Calculated properties

Mo2S3Te [Pmm2, #25], v_{Mo}^× (site 1 of 4), simulation box of 24 atoms
functional: r2SCAN+rVV10
mean radial displacement of the defect's first coordination shell (positive outward): -0.120 Å
largest displacement magnitude among host-lattice atoms: 0.337 Å